First-principles data

With PET-OMat-S (machine-learned potential), we obtain for Ag2AsS3 [Imm2] a B_0 of 47 GPa. Calculations on Pt6Ag2B [Fm-3m] with DFT (r2SCAN) yield an EPC constant λ of 0.514 and an electron mean free path λ (300 K) of 7.084 nm. Calculations on antiperovskite Sc3InN [Pm-3m] (-2.4% uniaxial strain along [110]) with OFR2 yield a N(E) within ~0.2 eV of E_F of 0.467 states/eV per atom, an E_strained − E_unstrained of 6.949 meV atom⁻¹ and a longitudinal stress in uniaxial tension (+) or compression (−) of -5.439 GPa. With PET-OMat-S (machine-learned potential), we obtain for AgCd2BO4 [I-42m] an atomic volume of 13.0 Å³ per atom. Calculations on ZrTaSi [I4/mmm] with HSE12 yield an atomic volume of 18.0 Å³ per atom. With DFT (r2SCAN), we obtain for GaAl3N4 [P3m1] (+2.4% uniaxial strain along [0001]) a lattice parameter a of 3.112 angstrom, a cell parameter along the c axis of 10.32 angstrom, a calculated density of 3.967 g/cm³, an average nearest-neighbor distance of 1.906 angstrom, a shortest center-to-vertex distance in the Ga coordination polyhedron of 1.931 angstrom and a maximum first-shell bond length around gallium of 1.994 angstrom. With DFT (PBEsol), we obtain for HfZrZnIn [I4/mmm] (5 GPa) an atomic volume of 18.5 Å³ per atom. With MACE-MPA-0 (machine-learned potential), we obtain for half-Heusler HfIrAs [F-43m] a heat of formation of -0.84 eV/atom. Calculations on KScO2 [P4/nmm] with DFT (LDA) yield an atomic volume of 15.5 Å³ per atom. Calculations on Rh2Cd3In [Fmmm] with MACE-MPA-0 (machine-learned potential) yield a G_VRH of 38.84 GPa, a modulus of elasticity (Hill average) of 99.20 GPa, a maximum phonon frequency at Γ (simulation cell) of 206.0 cm^-1, an energy relative to the composition-weighted average of RhIn2 and RhCd2 in their I4/mcm forms of -27.16 meV atom⁻¹, a ν_H of 0.277 and a longitudinal sound speed in the polycrystalline material of 3.885 km/s. Calculations on GaAl4SbAs4 [Imm2] (6 GPa) with GFN1-xTB (tight binding) yield an atomic volume of 21.2 Å³ per atom. Calculations on ZrGaAl2 [I4/mmm] with DFT (PBEsol) yield a heat of formation of -0.52 eV/atom.